We ran DFT (r2SCAN) on V3W (No. 63) and found that its plasma frequency is 4.79 eV, its rms Fermi velocity is 3.38 ×10⁵ m/s, its resistivity times mean free path is 7.89 ×10⁻¹⁶ Ω m², its lowest plasma frequency is 3.36 eV, its highest plasma frequency is 6.15 eV and its resistivity times mean free path along best axis is 4.96 ×10⁻¹⁶ Ω m². We ran r2SCAN+rVV10 on BaAl2Se4 (No. 87) and found that its quadrupole coupling size (Al) is 1.42 MHz, its highest NQR line (Al) is 0.427 MHz, its field gradient Vzz (Se) is -12.6 ×10²¹ V/m² and its field gradient's asymmetry (Se) is 0.02. We ran DFT (r2SCAN) on beta-YF3-type SmF3 and found that its bulk over shear modulus is 2.25, its longitudinal sound speed is 5.48 km/s, its transverse sound speed is 2.90 km/s, its mean sound speed is 3.24 km/s, its Debye temperature is 412 K and its minimum lattice thermal conductivity is 1.1 W/(m K). When CeB2O4F (No. 61) is calculated with r2SCAN+U shifted to the HSE06 gap, the onset of direct absorption at 1 per μm is 6.83 eV, the calculated onset above band gap is 2.17 eV, the onset of direct absorption at 10 per μm is 7.86 eV, the direct absorption at 589 nm is 0.00 per μm and the efficiency of an ideal solar cell 0.5 μm thick by direct absorption is 0.0 %.